DFT results

* amorphous HfO2 with 6.7 OH per nm², tetrakis(ethylmethylamido)hafnium adsorbed on a full inhibitor layer of butylphosphonic acid (bound by BuPO3H2 + OH* → PC4H10O3* + H2O; 3.3 per nm²), less one molecule per cell,, 1.19 nm² cell, gas at 10 Pa: transition-state theory on rev-vdW-DF2//r2SCAN+rVV10 (remark: not checked against measurements; one patch of a glass that a learned potential made; with estimated vibrations) log10 of the equilibrium fractional coverage by the intact molecule, ignoring reactions (250 °C) -5.3
* a-SiO₂ (4.1 OH/nm²), isopropoxodimethylaluminium adsorbed on a full inhibitor layer of bis(dimethylamino)dimethylsilane (bound by SiMe2(NMe2)2 + H* → SiC4H12N* + C2H7N; 2.1 per nm²), in-plane cell area 1.45 nm², pressure of the gas 10 Pa: transition-state theory on rev-vdW-DF2//r2SCAN+rVV10 (remark: not checked against measurements; one patch of a glass that a learned potential made; the slab has a lower form; with estimated vibrations) log10 of the equilibrium fractional coverage by the intact molecule, ignoring reactions (250 °C) -5.2
* bare Ru(0001), (cyclopentadienyl)tris(dimethylamido)hafnium adsorbed on a full inhibitor layer of iodoethane (bound by EtI → C2H4* + I* + ½ H2; 2.5 per nm²), less one molecule per cell,, 1.57 nm² cell, gas at 10 Pa: transition-state theory on optB88-vdW//r2SCAN+rVV10 (remark: not checked against measurements; with estimated vibrations) log10 of the equilibrium fractional coverage by the intact molecule, ignoring reactions (250 °C) -1.5
* bare (111) face of copper, tetrakis(dimethylamido)hafnium adsorbed on a full inhibitor layer of acetic acid (bound by AcOH → C2H3O2* + ½ H2; 6.7 per nm²), in-plane cell area 1.48 nm², pressure of the gas 10 Pa: transition-state theory on optB88-vdW//r2SCAN+rVV10 (remark: not checked against measurements; with estimated vibrations) log10 of the equilibrium fractional coverage by the intact molecule, ignoring reactions (250 °C) -8.8